{"formula": "methylated amorphous SiO2 (a model of SiOCH), with 2.8 Si-CH3 and 1.4 OH per nm²", "case": "phenylphosphonic acid adsorbed, 1.45 nm² cell, gas at 10 Pa", "xc": "transition-state theory on r²SCAN+rVV10", "remark": "not checked against measurements; one patch of a glass that a learned potential made; the slab may have a lower form", "log10 of the equilibrium fractional coverage by the intact molecule, ignoring reactions (250 °C)": -2.1}